Simulation summary

Crystal; Case; Method; Remark; Result
amorphous In-Ga-Zn-O (In:Ga:Zn = 1:3:6); O atom (bonded to 2 Ga and 1 Zn at 1.84 to 1.92 Å), non-defective cell, melt-quench realization 4; LAK on r2SCAN geometries; "such values missed their lab check; a learned potential made the glass; the sign means little, as η is near 1"; ¹⁷O quadrupolar coupling constant C_Q -4.20 MHz
amorphous In-Ga-Zn-O (In:Ga:Zn = 4:2:3); "O atom (bonded to 1 In and 3 Zn; 3.61 Å from the defect) at an O vacancy (charge 0; the missing O was bonded to 1 In, 1 Ga and 1 Zn; nearest metals Ga at 1.6 Å, Zn at 1.7 Å, In at 2.3 Å, In at 3.0 Å and Zn at 3.1 Å)"; HSE06 on r2SCAN geometries; "such values missed their lab check; a learned potential made the glass"; ¹⁷O quadrupolar coupling constant C_Q 2.59 MHz
amorphous In-Ga-Zn oxide (In:Ga:Zn = 2:1:1); "O atom (bonded to 1 In, 1 Ga and 1 Zn; 2.85 Å from the defect) at an O vacancy (charge 0; the missing O was bonded to 1 In and 2 Ga; nearest metals In at 1.5 Å, Ga at 1.7 Å, Ga at 2.8 Å, Zn at 3.2 Å and Zn at 3.3 Å)"; HSE06 on r2SCAN geometries; "such values missed their lab check; a learned potential made the glass"; ¹⁷O quadrupolar coupling constant C_Q 5.39 MHz
amorphous-phase In2O3; O atom (bonded to 4 In at 2.10 to 2.23 Å) (the lower in coupling of 2 such), non-defective cell, melt-quench realization 2; LAK on r2SCAN geometries; "such values missed their lab check; a learned potential made the glass"; ¹⁷O quadrupolar coupling constant C_Q -2.74 MHz
In-Zn-O in the amorphous phase (In:Zn at. ratio 2:1); O atom (bonded to 3 In and 1 Zn at 1.91 to 2.31 Å), non-defective cell, melt-quench realization 2; HSE06 on r2SCAN geometries; "such values missed their lab check; a learned potential made the glass"; ¹⁷O quadrupolar coupling constant C_Q -1.66 MHz
In-Ga-O in the amorphous phase (In:Ga at. ratio 1:5); "O atom (bonded to 3 Ga; 2.51 Å from the defect) at an O vacancy holding two H (charge 0; as two H on metals; the missing O was bonded to 1 In and 3 Ga; nearest metals Ga at 2.1 Å, Ga at 2.1 Å, In at 2.3 Å, Ga at 2.8 Å and In at 3.5 Å)"; LAK on r2SCAN geometries; "such values missed their lab check; a learned potential made the glass"; ¹⁷O quadrupolar coupling constant C_Q 4.63 MHz
amorphous In-Ga-Zn-O (In:Ga:Zn = 4:1:1); "O atom (bonded to 2 In, 1 Ga and 1 Zn; 2.94 Å from the defect) at an O vacancy (charge 0; the missing O was bonded to 2 In, 1 Ga and 1 Zn; nearest metals Ga at 1.3 Å, In at 2.0 Å, In at 2.4 Å, Zn at 2.5 Å and In at 3.5 Å)"; LAK on r2SCAN geometries; "such values missed their lab check; a learned potential made the glass"; ¹⁷O quadrupolar coupling constant C_Q 1.48 MHz
InGaZnO4 (amorphous, low density, 5.53 g/cm³); "O atom (of a hydroxyl; neighbours Zn at 1.96 Å (which has 5 O), In at 2.12 Å (4 O); H at 0.967 Å; 0.97 Å from the defect) at interstitial H (charge -1; as a hydroxyl; nearest metals Zn at 2.4 Å, Ga at 2.5 Å, In at 2.5 Å, In at 2.8 Å and Ga at 3.2 Å)"; HSE06 on r2SCAN geometries; "such values missed their lab check; a learned potential made the glass; metals trap two of the electrons, and in HSE06 such forms are almost never as stable as charge +1; includes a lasting rearrangement of the glass"; "¹⁷O quadrupolar coupling constant C_Q -6.27 MHz; η (EFG) 0.73"
amorphous In-Ga-Zn-O (In:Ga:Zn = 1:1:2); "O atom (neighbours Zn at 1.88 Å (which has 3 O), In at 2.12 Å (5 O), In at 2.19 Å (5 O); 2.44 Å from the defect) at an O vacancy (charge +2; the missing O was bonded to 1 In and 3 Zn; nearest metals In at 2.1 Å, Zn at 2.3 Å, Zn at 2.5 Å, Zn at 2.8 Å and Ga at 3.4 Å)"; HSE06 on r2SCAN geometries; "such values missed their lab check; a learned potential made the glass"; "¹⁷O quadrupolar coupling constant C_Q 6.71 MHz; η (EFG) 0.39"
Ga-Zn-O in the amorphous phase (Ga:Zn at. ratio 1:2); "O atom (bonded to 1 Ga and 2 Zn; 3.18 Å from the defect) at interstitial H (charge -1; as H on metal; nearest metals Zn at 1.6 Å, Zn at 1.6 Å, Zn at 2.6 Å, Zn at 2.8 Å and Zn at 3.5 Å)"; LAK on r2SCAN geometries; "such values missed their lab check; a learned potential made the glass; usually not the lowest form at this charge; includes a lasting rearrangement of the glass; the sign means little, as η is near 1"; ¹⁷O quadrupolar coupling constant C_Q -4.95 MHz
amorphous In-Ga-Zn oxide (In:Ga:Zn = 10:1:1); "O atom (bonded to 4 In; 2.96 Å from the defect) (the higher in coupling of 2 such) at an O vacancy (charge 0; the missing O was bonded to 3 In; nearest metals In at 1.7 Å, In at 2.1 Å, In at 2.1 Å, In at 3.1 Å and In at 3.6 Å)"; LAK on r2SCAN geometries; "such values missed their lab check; a learned potential made the glass; the sign means little, as η is near 1"; ¹⁷O quadrupolar coupling constant C_Q -1.80 MHz
amorphous In-Ga-Zn-O (In:Ga:Zn = 1:2:1); "O atom (bonded to 2 Ga; to 1 In and 2 Ga without the defect; 2.70 Å from the defect) at an O vacancy (charge 0; the missing O was bonded to 1 In and 2 Ga; nearest metals In at 1.6 Å, Ga at 1.7 Å, Ga at 2.1 Å, Ga at 3.5 Å and Ga at 3.7 Å)"; HSE06 on r2SCAN geometries; "such values missed their lab check; a learned potential made the glass; the sign means little, as η is near 1"; ¹⁷O quadrupolar coupling constant C_Q -4.99 MHz